First-principles data

HSE06 hybrid DFT predicts that C on Si's site next to Cl on C's site in 4H-SiC (space group P63mc) (4H polytype, charge +2, spin 1/2, on the hexagonal site of Si and the quasi-cubic site of C, about Cs symmetry, nucleus: Cl with 3 Si at 2.22 to 2.27 Å and 1 C at 2.53 Å, part of the defect, 2.53 Å from the atom with the most spin) (remark: the isotropic part lacks core polarization; in a test radical the isotropic part was over 25% off the all-electron value) has an isotropic part of the ³⁵Cl hyperfine interaction of 57.5 MHz and an A_aniso(³⁵Cl) (A∥ = A_iso + 2A_aniso) of 1.42 MHz. r2SCAN on HSE06 geometries gives Cl at the O position paired with Nb at the Zr position (ClO–NbZr) in monoclinic ZrO₂ (space group P2₁/c, #14) (charge 0, spin 1, on the O site with 3 Zr at a mean 2.09 Å, about C1 symmetry, nucleus: Cl with 1 Nb at 2.36 Å, 2 Zr at 2.44 to 2.62 Å and 3 O at 2.65 to 2.71 Å, part of the defect, 2.36 Å from the atom with the most spin) (remark: the isotropic part lacks core polarization; in a test radical the isotropic part was over 25% off the all-electron value) an isotropic part of the ³⁵Cl hyperfine interaction of -0.70 MHz and an A_aniso(³⁵Cl) (A∥ = A_iso + 2A_aniso) of -0.84 MHz.